DFT results

## CH3NC(CH3)NCH2* → CH3CNCH3* + CH2N* on Al-terminated Ni2Al3(10-11)
RPBE//rev-vdW-DF2 results
remark: not checked against measurements
reaction energy (each species adsorbed separately): 0.03 eV

## the reaction H2* → 2 H* on Rh(111) precovered with 7.9 NH per nm², 1.01 nm² cell
RPBE//rev-vdW-DF2 results
remark: not checked against measurements
reaction energy (each species adsorbed separately): 0.34 eV

## hydrogen-terminated germanium (111) with one Ge-H bond per top-layer atom, etch step (*Ge)GeH3 → *GeH + GeH2(g) (GeH2 leaving; once the site has reacted with 2 H2), 1.25 nm² cell
r²SCAN+rVV10 results
remark: this method missed its lab check on desorption; may include the relief of strain in an etched pit
reaction energy (to the separated products): 1.99 eV

## CH3C(CH3)NCHCH* → CH3CCH3* + CHCHN* on Al-terminated NiAl(100)
RPBE//rev-vdW-DF2 results
remark: not checked against measurements
reaction energy (each species adsorbed separately): -0.65 eV

## the reaction Cu(hfac)2* → Cu(hfac)* + hfac* on Al/Cu-terminated θ-CuAl2(101), hfac: hexafluoroacetylacetonate
optB88-vdW//rev-vdW-DF2 results
remark: this method puts whole depositions too far uphill; a bond is so stretched that an adsorbate may be little more than its pieces; the surface itself rearranges
reaction energy (each species adsorbed separately): -1.48 eV